1. KLiP2Si [C2/m]: r2SCAN heat of formation -0.6 eV atom⁻¹
2. Hf2N2Se [Immm]: r2SCAN heat of formation -1.9 eV atom⁻¹
3. BaH4Rb2 [I-42d]: r2SCAN heat of formation -0.4 eV atom⁻¹
4. ordered Zr0.5Ti2.5Mn2 [P4/mmm]: r2SCAN heat of formation -0.1 eV atom⁻¹
5. C2HfNb3Sn2 [P3m1]: r2SCAN heat of formation -0.6 eV atom⁻¹
6. Sc4Pt3Sn [R-3m]: r2SCAN heat of formation -1.1 eV atom⁻¹
7. CGe3Mo5 [P6_3/mcm]: r2SCAN heat of formation -0.1 eV atom⁻¹
8. PtSr3 [P6_322]: r2SCAN heat of formation -0.6 eV atom⁻¹